free-standing (111) slab of polar orthorhombic (Pca21) Hf₀.₅Zr₀.₅O₂ with 5 cation layers, [001] polar axis, alternating Hf/Zr cation planes, OH⁻ adsorption on the positive face and H⁺ adsorption on the negative face, 1 of each per 91 Å² (1×2) cell by r2SCAN+rVV10 (remark: the same calculation in HSE06 missed its lab check; sensitive to the arrangement of H; the k-mesh can miss a band edge) -> ionization energy from the bulk VBM at the positive polar surface 6.63 eV, IE from the bulk valence band edge (P⁻ face) 7.34 eV
a free-standing (011) film of 8 cation layers cut from polar orthorhombic (Pca21) ZrO2, polar axis c, with 1 H2O taken up on each face and 1 × (H⁺ taken off on the positive face and H⁺ added on the negative face) per 38 Å² cell by r2SCAN+rVV10 (remark: the same calculation in HSE06 missed its lab check; sensitive to the arrangement of H; the k-mesh can miss a band edge) -> ionization energy from the bulk VBM at the positive polar surface 7.25 eV, IE from the bulk valence band edge (P⁻ face) 7.13 eV
free-standing (001) slab of polar orthorhombic (Pca21) HfO₂ with 4 cation layers, c as the polar axis, uptake of 2 H₂O per surface plus transfer of 1 H⁺ from the positive to the negative surface, cell area 26 Å² by one-shot HSE06 on r2SCAN+rVV10 orbitals and geometries (remark: not checked against measurements; sensitive to the arrangement of H; the k-mesh can miss a band edge) -> ionisation energy EI on the P+ side 6.79 eV, E_vac − E_VBM at the negative polar surface 6.23 eV, depth of the conduction band minimum below the vacuum level of the positive polar face 1.22 eV, electron affinity of the negative polar surface 0.65 eV, calculated E_gap (counting any surface states) 5.58 eV